Calculated properties

Crystal & System & Theory & Remark & Eth (thermochemical, 0 K) [eV] \\
\hline
gas-phase electron-impact dissociative ionization e + FeO(OH) → Fe(OH)⁺ + O + 2e & - & r2SCAN-D4//ωB97X-D3(BJ) & not checked against measurements; a ground state's spin is unsure & 12.63 \\
gas-phase DEA channel ZrCl3(NSi2H6) + e⁻ → ZrCl2(NSi2H6)⁻ (rearranged) + Cl & - & r2SCAN-D4//ωB97X-D3(BJ) & not checked against measurements & 3.81 \\
gas-phase dissociative ionization e⁻ + SnPhCl3 → SnPhCl2⁺ + Cl + 2 e⁻ & - & ωB97M-V//ωB97X-D3(BJ) & not checked against measurements & 11.19 \\
gas-phase electron-impact dissociative ionization e + WSF2 → WSF⁺ + F + 2e & - & B2GP-PLYP-D3(BJ)//ωB97X-D3(BJ) & not checked against measurements; spin-contaminated & 14.57 \\
gas-phase EI fragmentation SiCl3(OAc) + e⁻ → [OAc]⁺ (rearrangement ion) + SiCl3 + 2e⁻ & - & ωB97M-V//ωB97X-D3(BJ) & not checked against measurements & 12.70 \\
gas-phase dissociative ionization e⁻ + RhMeCl2 → RhCl2 + CH3⁺ + 2 e⁻ & - & B2GP-PLYP-D3(BJ)//ωB97X-D3(BJ) & not checked against measurements; a ground state's spin is unsure & 11.79 \\
polar dissociation of an isolated RhBr(CO) molecule to RhBr⁻ and CO⁺ by electron impact & - & B2GP-PLYP-D3(BJ)//ωB97X-D3(BJ) & not checked against measurements & 14.29 \\
gas-phase dissociative electron attachment e⁻ + In(O)Me → InO⁻ + CH3 & - & CCSD(T)//ωB97X-D3(BJ) & not checked against measurements & -0.06 \\
the gas-phase dissociative ionization e⁻ + SiMe(CF3) → SiMe⁺ + CF3 + 2 e⁻ & - & r2SCAN-D4//ωB97X-D3(BJ) & not checked against measurements & 10.05 \\
gas-phase dissociative electron attachment e⁻ + GeHMe2Cl → GeHMeCl⁻ + CH3 & - & r2SCAN-D4//ωB97X-D3(BJ) & not checked against measurements & 1.10 \\
dissociative ionization of gaseous InClBr2 into InBr2 + Cl⁺ + 2 e⁻ by electron impact & - & B2GP-PLYP-D3(BJ)//ωB97X-D3(BJ) & not checked against measurements & 16.44 \\
gas-phase dissociative electron attachment e⁻ + InMe3(PH3) → InMe2(PH3) + CH3⁻ & - & r2SCAN-D4//ωB97X-D3(BJ) & not checked against measurements & 2.59 \\
gas-phase electron-impact dissociative ionization e + GeHF3 → GeHF2⁺ + F + 2e & - & B2GP-PLYP-D3(BJ)//ωB97X-D3(BJ) & not checked against measurements & 14.42 \\
gas-phase dissociative electron attachment e⁻ + n-C4F9 → 1-C4F8⁻ + F & parent molecule: nonafluorobutyl radical & r2SCAN-D4//ωB97X-D3(BJ) & not checked against measurements & 2.10 \\
H⁻ production by DEA to gas-phase AcOH with OAc as the neutral fragment & parent molecule: acetic acid & ωB97M-V//ωB97X-D3(BJ) & not checked against measurements & 3.91 \\
gas-phase dissociative electron attachment e⁻ + TiCl3(OEt) → TiCl2(OEt)⁻ + Cl & - & ωB97M-V//ωB97X-D3(BJ) & not checked against measurements & 2.42 \\
fragmentation of gaseous CoF(OH) into CoF and OH⁻ upon electron capture & - & B2GP-PLYP-D3(BJ)//ωB97X-D3(BJ) & not checked against measurements; an electronic state is unsure; a ground state's spin is unsure & 2.67 \\
dissociative electron attachment to gas-phase NbF producing Nb⁻ and F & - & r2SCAN-D4//ωB97X-D3(BJ) & not checked against measurements; an atom's spin-orbit lowering may be too small & 5.37 \\
the gas-phase dissociative ionization e⁻ + TiF3(OH) → TiF3 + OH⁺ + 2 e⁻ & - & PBE0-D3(BJ)//ωB97X-D3(BJ) & not checked against measurements & 17.41 \\
the gas-phase dissociative ionization e⁻ + AlMe(OSiH3) → AlMe⁺ + SiH3O + 2 e⁻ & - & B2GP-PLYP-D3(BJ)//ωB97X-D3(BJ) & not checked against measurements & 12.05 \\
gas-phase dissociative electron attachment e⁻ + BH2(OSiMe3) → BH2⁻ + OSiMe3 & - & PBE0-D3(BJ)//ωB97X-D3(BJ) & not checked against measurements; a ground state's spin is unsure & 5.96 \\
dissociative ionization of gaseous SnH(NH2)3 into Sn(NH2)3 + H⁺ + 2 e⁻ by electron impact & - & ωB97M-V//ωB97X-D3(BJ) & not checked against measurements & 16.44 \\
reaction SiH2(NSi2H6)(g) + e⁻ → SiH(NSi2H6)⁺(g) + H⁻(g) + e⁻ & - & B2GP-PLYP-D3(BJ)//ωB97X-D3(BJ) & not checked against measurements & 9.79 \\
gas-phase dissociative ionization e⁻ + AlMeI2 → AlMeI⁺ + I + 2 e⁻ & - & B2GP-PLYP-D3(BJ)//ωB97X-D3(BJ) & not checked against measurements & 10.17 \\
gas-phase dissociative ionization e⁻ + TeCl(NEtMe) → TeCl⁺ + NEtMe + 2 e⁻ & - & PBE0-D3(BJ)//ωB97X-D3(BJ) & not checked against measurements & 10.73 \\
the gas-phase dissociative ionization e⁻ + Al(NEtMe2) → Al⁺ + NEtMe2 + 2 e⁻ & - & PBE0-D3(BJ)//ωB97X-D3(BJ) & not checked against measurements & 6.83 \\
gas-phase dissociative ionization e⁻ + SiCl3(OSiMe3) → SiCl2(OSiMe3)⁺ + Cl + 2 e⁻ & - & ωB97M-V//ωB97X-D3(BJ) & not checked against measurements & 11.76 \\
dissociative ionization of gaseous LuF by electron impact to give Lu + F⁺ + 2 e⁻ & - & PBE0-D3(BJ)//ωB97X-D3(BJ) & not checked against measurements; includes a large, rough spin-orbit shift; an atom's spin-orbit lowering may be too small & 24.59 \\
the gas-phase dissociative electron attachment e⁻ + CHF2Cl → CHFCl⁻ + F & - & ωB97M-V//ωB97X-D3(BJ) & not checked against measurements & 3.91 \\
gas-phase dissociative electron attachment e⁻ + AlMe2(CF3) → AlMe2⁻ + CF3 & - & CCSD(T)//ωB97X-D3(BJ) & not checked against measurements & 2.61 \\
dissociative electron attachment to gas-phase MnCl(CO) producing MnCl⁻ and CO & - & PBE0-D3(BJ)//ωB97X-D3(BJ) & not checked against measurements & -0.46 \\
gas-phase DEA reaction NSi2H6 + e⁻ → SiH3NSiH2⁻ + H & parent molecule: disilylaminyl radical & PBE0-D3(BJ)//ωB97X-D3(BJ) & not checked against measurements & 0.64 \\